| compound | symmetry | theory | density of states within about 0.4 eV of the Fermi level [states/eV per atom] |
|---|---|---|---|
| Co4 Hf6 Mo1 W1 | I4/mmm, #139 | vdW-DF-C09 | 0.862 |